DFT results

ZB GaAs, interstitial C atom, charge 0, spin 1, about Cs symmetry, nucleus: As with 1 C at 1.84 Å and 2 Ga at 2.41 Å, 1.84 Å from the atom with the most spin / DFT-HSE06 (remark: the isotropic part lacks core polarization; in a test radical the isotropic part was over 25% off the all-electron value) / ⁷⁵As isotropic hyperfine coupling constant a$_{iso}$: 15.7 MHz / ⁷⁵As anisotropic hyperfine constant b (A∥ = a + 2b): 107 MHz
diamond (C), vacancy–As complex (V$_{C}$–As$_{C}$), charge +1, spin 1, about D3d symmetry, nucleus: As with 6 C at 2.02 Å, part of the defect, 2.02 Å from the atom with the most spin / DD-PBE0 on HSE06 geometries (remark: the isotropic part lacks core polarization) / ⁷⁵As isotropic hyperfine coupling constant a$_{iso}$: -207 MHz / ⁷⁵As anisotropic hyperfine constant b (A∥ = a + 2b): 3.81 MHz
low quartz (SiO$_{2}$), As–Al complex (As$_{Si}$–Al$_{Si}$), charge +1, spin 1/2, about C1 symmetry, nucleus: As with 4 O at 1.65 to 1.68 Å, part of the defect, 4.05 Å from the atom with the most spin / DD-PBE0 on HSE06 geometries (remark: HSE06, which gave the structure, may spread the hole too far; the isotropic part lacks core polarization) / ⁷⁵As isotropic hyperfine coupling constant a$_{iso}$: -0.69 MHz / ⁷⁵As anisotropic hyperfine constant b (A∥ = a + 2b): 0.20 MHz
wurtzite ZnO (P6$_{3}$mc, no. 186), As-for-Zn substitution, charge +2, spin 1/2, about C3v symmetry, nucleus: As with 4 O at 1.79 to 1.86 Å, part of the defect and with the most spin / PBEsol on HSE06 geometries (remark: this charge is never the stable one; the isotropic part lacks core polarization; in a test radical the isotropic part was over 25% off the all-electron value) / ⁷⁵As isotropic hyperfine coupling constant a$_{iso}$: 3581 MHz / ⁷⁵As anisotropic hyperfine constant b (A∥ = a + 2b): 11.9 MHz
4H-SiC (P63mc), As on Si's site next to a vacancy of C, 4H polytype, charge 0, spin 1/2, on the hexagonal site of Si and the quasi-cubic site of C, about Cs symmetry, nucleus: As with 3 C at 1.97 to 2.01 Å, part of the defect, 3.07 Å from the atom with the most spin / PBEsol on HSE06 geometries (remark: the isotropic part lacks core polarization; in a test radical the isotropic part was over 25% off the all-electron value) / ⁷⁵As isotropic hyperfine coupling constant a$_{iso}$: 15.6 MHz / ⁷⁵As anisotropic hyperfine constant b (A∥ = a + 2b): -3.45 MHz
c-Si, Pt–As complex (Pt$_{Si}$–As$_{Si}$), charge 0, spin 1/2, about Cs symmetry, nucleus: As with 3 Si at 2.37 to 2.38 Å and 1 Pt at 2.43 Å, part of the defect, 2.43 Å from the atom with the most spin / PBEsol on HSE06 geometries (remark: the isotropic part lacks core polarization; in a test radical the isotropic part was over 25% off the all-electron value) / ⁷⁵As isotropic hyperfine coupling constant a$_{iso}$: -24.9 MHz / ⁷⁵As anisotropic hyperfine constant b (A∥ = a + 2b): -1.14 MHz
α-Al$_{2}$O$_{3}$, As-for-Al substitution, charge -1, spin 1/2, about C3 symmetry, nucleus: As with 3 O at 1.98 Å, part of the defect and with the most spin / r²SCAN on HSE06 geometries (remark: the isotropic part lacks core polarization; in a test radical the isotropic part was over 25% off the all-electron value) / ⁷⁵As isotropic hyperfine coupling constant a$_{iso}$: -374 MHz / ⁷⁵As anisotropic hyperfine constant b (A∥ = a + 2b): 333 MHz
wurtzite AlN (P63mc), As on N's site, charge +1, spin 1/2, about C3v symmetry, nucleus: As with 4 Al at 2.27 to 2.47 Å, part of the defect and with the most spin / r²SCAN on HSE06 geometries (remark: the isotropic part lacks core polarization; in a test radical the isotropic part was over 25% off the all-electron value) / ⁷⁵As isotropic hyperfine coupling constant a$_{iso}$: -14.1 MHz / ⁷⁵As anisotropic hyperfine constant b (A∥ = a + 2b): 197 MHz
β-Si3N4 (P63/m), As on Si's site, charge 0, spin 1/2, about Cs symmetry, nucleus: As with 4 N at 1.84 to 1.93 Å, part of the defect and with the most spin / DFT-HSE06 (remark: this charge is never the stable one; the isotropic part lacks core polarization; in a test radical the isotropic part was over 25% off the all-electron value) / ⁷⁵As isotropic hyperfine coupling constant a$_{iso}$: 5068 MHz / ⁷⁵As anisotropic hyperfine constant b (A∥ = a + 2b): 53.7 MHz
monoclinic ZrO2 (P21/c), As on O's site, charge 0, spin 1/2, on the O site with 3 Zr at a mean 2.09 Å, about C1 symmetry, nucleus: As with 4 Zr at 2.49 to 2.83 Å and 3 O at 2.60 to 2.81 Å, part of the defect and with the most spin / PBEsol on HSE06 geometries (remark: this charge is never the stable one; the isotropic part lacks core polarization; in a test radical the isotropic part was over 25% off the all-electron value) / ⁷⁵As isotropic hyperfine coupling constant a$_{iso}$: 18.7 MHz / ⁷⁵As anisotropic hyperfine constant b (A∥ = a + 2b): 199 MHz